Simulation summary

We ran HSE06 on a (100) slab of Ti2In5 (about 10 Å thick, with Ga for the outermost In) and found that its calculated band gap is 0.00 eV. When the ZrSnTe4(110) surface (space group Imma) (5.6 Å film) is calculated with HSE06, the calculated band gap is 0.00 eV.